Computed values

BiCdCs in #129, +5.4% [100]/[001] shear strain by DFT (r2SCAN) => electronic DOS in a window of about ±0.2 eV centered on the Fermi energy 0.092 states/eV per atom, E(ε) − E(0) 1.637 meV atom⁻¹, shear stress τ 0.257 GPa
BaTiAs2 in P63/mmc, +1.2% biaxial strain in the (0001) plane by HISS => electronic DOS in a window of about ±0.2 eV centered on the Fermi energy 0.118 states/eV per atom, E(ε) − E(0) 2.283 meV atom⁻¹, average in-plane stress (tensile positive) 1.308 GPa
HfTiMoNi in F-43m by MS1 => electronic DOS in a window of about ±0.2 eV centered on the Fermi energy 0.478 states/eV per atom, avg. Fermi velocity v_F 3.420 10⁵ m/s
ZrTiPt2Cu2In2 in P-4m2 by SG4 => electronic DOS in a window of about ±0.2 eV centered on the Fermi energy 0.411 states/eV per atom
CHfN2Nb2 in #71 by hybrid DFT (HSE06) => electronic DOS in a window of about ±0.2 eV centered on the Fermi energy 0.271 states/eV per atom
Al3Ir in #63 by hybrid DFT (HSE06) => electronic DOS in a window of about ±0.2 eV centered on the Fermi energy 0.169 states/eV per atom
OSc3Zn in #176 by DFT (r2SCAN) => electronic DOS in a window of about ±0.2 eV centered on the Fermi energy 1.032 states/eV per atom
Hg4S3Se in #139 by DFT-PBEsol => electronic DOS in a window of about ±0.2 eV centered on the Fermi energy 0.467 states/eV per atom, arithmetic mean of the Voigt and Reuss shear moduli 21.72 GPa, Young's modulus E in the Hill approximation 59.71 GPa, c11 102.5 GPa, c12 67.29 GPa, c13 65.01 GPa
Rb2MoH4Br2 in I4/mmm by r2SCAN+rVV10 => electronic DOS in a window of about ±0.2 eV centered on the Fermi energy 0.598 states/eV per atom, DOS spin polarization near E_F 99.74 %, maximum local spin moment 1.112 μB
HfZrS2Te2 in P-3m1 by hybrid DFT (HSE06) => electronic DOS in a window of about ±0.2 eV centered on the Fermi energy 0.237 states/eV per atom
Gd2Rh6BC in Fm-3m by DFT-PBEsol => electronic DOS in a window of about ±0.2 eV centered on the Fermi energy 0.547 states/eV per atom, DOS spin polarization near E_F 2.61 %, maximum local spin moment 6.934 μB
HgP2 in #194, at 4 GPa by vdW-DF (remark: doubtful: it relaxed to a cell whose proportions differ from the given one's by over 8%) => electronic DOS in a window of about ±0.2 eV centered on the Fermi energy 0.201 states/eV per atom
NbPd2Ta in #99, keeping the TaVPd2 lattice by r2SCAN+SOC => electronic DOS in a window of about ±0.2 eV centered on the Fermi energy 0.598 states/eV per atom, avg. Fermi velocity v_F 4.235 10⁵ m/s
Ir3LaZn2 in #191 by hybrid DFT (HSE06) => electronic DOS in a window of about ±0.2 eV centered on the Fermi energy 0.445 states/eV per atom
Ge5Pb2Si3 in #160, keeping the Sn2Si3Ge5 lattice by SCAN+rVV10 => electronic DOS in a window of about ±0.2 eV centered on the Fermi energy 0.114 states/eV per atom
Zr3AgZn2 in P4mm by DFT (r2SCAN) => electronic DOS in a window of about ±0.2 eV centered on the Fermi energy 0.561 states/eV per atom, Drude plasma energy ħω_p averaged over directions 3.244 eV, free-carrier plasma energy in the ab plane 3.421 eV, free-carrier plasma energy in the c direction 2.858 eV, orientation-averaged ρλ product 21.59 10⁻¹⁶ Ω m², resistivity–mean free path product in the basal plane 18.71 10⁻¹⁶ Ω m²
IrTa in #123, uniaxial [100] strain of +1.5%, laterally clamped by PBEsol+SOC => electronic DOS in a window of about ±0.2 eV centered on the Fermi energy 0.776 states/eV per atom, avg. Fermi velocity v_F 5.935 10⁵ m/s
AgGa2Pt2 in #164, keeping the Pt2ZnGa2 lattice by rev-vdW-DF2 => electronic DOS in a window of about ±0.2 eV centered on the Fermi energy 0.321 states/eV per atom
AsBaRh2 in #166 by DFT (r2SCAN) => electronic DOS in a window of about ±0.2 eV centered on the Fermi energy 0.385 states/eV per atom, avg. Fermi velocity v_F 4.518 10⁵ m/s, Drude plasma energy ħω_p averaged over directions 3.674 eV, free-carrier plasma energy in the ab plane 4.276 eV, free-carrier plasma energy in the c direction 1.982 eV, orientation-averaged ρλ product 21.25 10⁻¹⁶ Ω m²
Ni5Pd in #65 by DFT (LDA) => electronic DOS in a window of about ±0.2 eV centered on the Fermi energy 1.759 states/eV per atom, DOS spin polarization near E_F -78.19 %, maximum local spin moment 0.653 μB
Ba2CdCu in R3m, on the lattice of Ba2AgCu by HISS => electronic DOS in a window of about ±0.2 eV centered on the Fermi energy 0.780 states/eV per atom, avg. Fermi velocity v_F 4.128 10⁵ m/s
TaZr2 in #65 by hybrid DFT (HSE06) => electronic DOS in a window of about ±0.2 eV centered on the Fermi energy 1.469 states/eV per atom
Au2CaGa2Sr in #164 by rev-vdW-DF2 => electronic DOS in a window of about ±0.2 eV centered on the Fermi energy 0.526 states/eV per atom
InTi2 in #63, (001) in-plane biaxial strain of -0.75% by DFT-PBEsol => electronic DOS in a window of about ±0.2 eV centered on the Fermi energy 1.010 states/eV per atom, E(ε) − E(0) 1.553 meV atom⁻¹, average in-plane stress (tensile positive) -1.960 GPa